DFT results

| compound | symmetry | system | functional | WF [eV] |
|---|---|---|---|---|
| LaCuZn2(0 0 1) surface | No. 63 | terminated by a half-occupied layer of Zn, with LaCu beneath | r2SCAN | 3.3 |